| Crystal | Space group | Method | Calculated band gap [eV] |
|---|---|---|---|
| Sn2BiAgSe4 | R3m, rhombohedral | HSEsol | 0.22 |
| TaPaBaO6 | P-6c2, hexagonal | HSE06 | 5.28 |